Computed values

Task: estimate the r2SCAN+rVV10 result for ReSeBr3 (C2/m).
Answer: formation energy per atom -0.39 eV per atom

Q: What does HSE06 give for Cd2OS (Pmc21, no. 26)?
A: The calculated energy band gap is 1.30 eV.

Q: What does r2SCAN give for ThB4 (P4/mbm)?
A: The modulus of elasticity in shear is 186.4 GPa and the E-modulus is 429 GPa.
Experimentally, it has a Young's modulus of 148 GPa (ThB4 type).

Task: estimate the LDA against the same mixture result for Li2BaCl4 (I-42m) (compare: mixture).
Answer: LDA energy relative to the mixture of competing phases 161 meV per atom

Q: What does r2SCAN give for barium tellurite (P21/m, no. 11)?
A: The K0 is 48 GPa.

Q: What does HSE06 give for PtSeS (Pnma, no. 62)?
A: The calculated energy band gap is 0.99 eV.

Task: estimate the r2SCAN result for Ruddlesden–Popper SnCs2I4.
Answer: high-frequency dielectric constant ε∞ (r2SCAN) 5.62

Q: What does r2SCAN give for CoMnCa2Si2 (P4/nmm, no. 129)?
A: The max. atomic moment is 3.70 μ_B, the Js is 0.00 T, the abs(P(EF)) is 0.0 % and the magnetic energy difference ΔE = E_other − EFM (lowest-energy other order) is -147 meV per magnetic atom.

Q: What does vdW-DF-cx give for bismuth monobromide (C2/m, no. 12)?
A: The calculated energy band gap is 0.30 eV.

Q: What does r2SCAN give for sodium aluminum fluoride (P21/c, no. 14)?
A: The calculated energy band gap is 7.98 eV.

Task: estimate the HSE06 result for Al2Ga3As3Te3 (P31m, no. 157).
Answer: calculated energy band gap 1.22 eV

Q: What does r2SCAN+U+rVV10 give for 4H-barium manganite?
A: The magnetic moment per atom is 0.00 μB/atom.

Task: estimate the r2SCAN result for beryllium diphosphide (I41/amd, no. 141).
Answer: crystal density 2.51 g/cm³, energy relative to competing phases 62 meV per atom, cohesive energy 3.86 eV per atom and electronic DOS g(EF) 0.01 per eV per atom
Experimentally, BeP2 (phase not stated) has a density of 2.49 g/cm³.

Q: What does r2SCAN+rVV10 give for Ir2BiAsS2 (P21, no. 4)?
A: The modulus of elasticity in shear is 96 GPa and the E-modulus is 240 GPa.

Q: What does r2SCAN give for NpNi (Fd-3m)?
A: The formation energy per atom is -0.27 eV per atom.

Task: estimate the r2SCAN result for double perovskite WZnCa2O6.
Answer: magnetic moment per atom 0.00 μB/atom

Q: What does r2SCAN give for Sn3CuTi5 (P63/mcm, no. 193)?
A: The crystal density is 6.82 g/cm³, the energy relative to competing phases is -32 meV per atom, the cohesive energy is 4.50 eV per atom and the electronic DOS g(EF) is 0.64 per eV per atom.

Q: What does r2SCAN+U give for Mn3Li3Na2O8 (P-4, no. 81)?
A: The formation energy per atom is -1.88 eV per atom.

Task: estimate the PBE result for RbCaBi (P4/nmm).
Answer: atomic volume 43.8 A^3/atom

Task: estimate the DD-r2SCANH result for KPF6 (R-3m).
Answer: calculated energy band gap 14.82 eV

Q: What does r2SCAN+U+rVV10 give for ferrous titanate (P-1, no. 2)?
A: The calculated direct band gap is 2.02 eV.

Q: What does HSE06 give for YAgCs2Cl6 (Fm-3m, no. 225)?
A: The calculated direct band gap is 5.80 eV.

Q: What does r2SCAN give for AuBa3 (R-3c, no. 167)?
A: The formation energy per atom is -0.43 eV per atom.

Q: What does r2SCAN+rVV10 give for NaSi2N3 (Cmc21, no. 36)?
A: The magnetic moment per atom is 0.00 μB/atom.